Formula, System, Theory, Remark, Result
CH3Cl* dissociation to CH3* + Cl* at the (111) surface of rhodium, -, optB88-vdW//rev-vdW-DF2, not checked against measurements, reaction energy with each species adsorbed separately -1.09 eV
"CH2CCHC(ads) → CHCCHC(ads) + H(ads) on NiSi(010) (Ni/Si termination, b < a < c)", -, r2SCAN+rVV10//rev-vdW-DF2, not checked against measurements; the surface itself rearranges, reaction energy with each species adsorbed separately 0.55 eV
the reaction CHCHCCHO* → CHCHCCO* + H* on Ru(10-15), -, rev-vdW-DF2, not checked against measurements, reaction energy with each species adsorbed separately -0.09 eV
the reaction Mo(NH2)Cl* → Mo(NH2)* + Cl* on Mo/N-terminated β-Mo2N(001), -, RPBE//rev-vdW-DF2, this method puts whole depositions too far uphill; the program warned about an electronic state, reaction energy with each species adsorbed separately 0.84 eV
the reaction AlH(N(CH3)2)2* → AlH(N(CH3)2)* + N(CH3)2* on Al/Co-terminated CoAl(110), -, rev-vdW-DF2, this method puts whole depositions too far uphill, reaction energy with each species adsorbed separately 0.24 eV
CH3C(O)CHCHCHCHCH* dissociation to CH2C(O)CHCHCHCHCH* + H* at the (110) surface of molybdenum, -, optB88-vdW//rev-vdW-DF2, not checked against measurements, reaction energy with each species adsorbed separately -0.59 eV
non-crystalline Al2O3 with 7.2 surface OH groups per square nanometer, "reaction O-[C3H9Si]* + AlMe3 → O-AlMe2* + [C3H9Si]Me (AlMe3 = trimethylaluminium) at a full inhibitor layer of (dimethylamino)trimethylsilane (bound by SiMe3(NMe2) + H* → SiC3H9* + C2H7N; 2.7 per nm²), less one molecule per cell,, surface cell area 1.11 nm²", optB88-vdW//r2SCAN+rVV10, not checked against measurements; one patch of a glass that a learned potential made; the slab has a lower form, "reaction energy before product desorption, relative to the separated reactants -1.13 eV; energy of the separated products relative to the separated reactants -0.30 eV"
the reaction CHCCHCC* → CCCHCC* + H* on Al/Ni-terminated NiAl(110), -, optB88-vdW//rev-vdW-DF2, not checked against measurements, reaction energy with each species adsorbed separately 0.33 eV
surface reaction Si2H6(ads) + Br(ads) → SiH3SiH2(ads) + HBr(ads) on W(110), -, rev-vdW-DF2, not checked against measurements; an adsorbate has partly split, reaction energy with each species adsorbed separately 2.21 eV
the reaction SiH3OH* → SiH3* + OH* on Si-terminated Mo5Si3(110), -, RPBE//rev-vdW-DF2, not checked against measurements, reaction energy with each species adsorbed separately -0.21 eV
the reaction CH2NC* → CH2* + CN* on Si-terminated NiSi2(111), -, r2SCAN+rVV10//rev-vdW-DF2, not checked against measurements, reaction energy with each species adsorbed separately 0.00 eV
the reaction Al(CH3)2Cl* + TaI5* → Al(CH3)2ClI* + TaI4* on Al-terminated Al3Ta(110), -, r2SCAN+rVV10//rev-vdW-DF2, this method puts whole depositions too far uphill, reaction energy with each species adsorbed separately -0.73 eV
amorphous SiO2 with 4.1 OH per nm², "reaction Hacac → acac* + H* (by O-H scission, opening one of the surface's Si-O bonds; Hacac = acetylacetone (enol)), 1.45 nm² cell", ωB97M-V//r2SCAN+rVV10, not checked against measurements; one patch of a glass that a learned potential made; the slab has a lower form, "reaction energy before product desorption, relative to the separated reactants -1.05 eV"
Ti(0001) with a terrace I coverage of 0.8 nm⁻², "etch step *TiI2 + *I → TiI3(g) (the Ti is an adatom, and takes I from the terrace), 1.19 nm² supercell", RPBE//r2SCAN+rVV10, not checked against measurements; its electronic state is in doubt; r2SCAN+rVV10's magnetism here may be an artefact, reaction energy with the products still adsorbed 0.12 eV
pristine TiN(100), "reaction RuO4 → RuO3* + O* at a full inhibitor layer of isopropanol (bound by iPrOH → C3H7O* + ½ H2; 5.0 per nm²), surface cell area 1.78 nm²", r2SCAN+rVV10, not checked against measurements; other bonds change too, "reaction energy before product desorption, relative to the separated reactants -4.39 eV"
reaction Ir(CH3NC(CH2)NCH3)(CO)2* → Ir(CO)2* + CH3NC(CH2)NCH3* on Si-terminated IrSi(011) (axes b < a < c), -, optB88-vdW//rev-vdW-DF2, this method puts whole depositions too far uphill, reaction energy with each species adsorbed separately -0.37 eV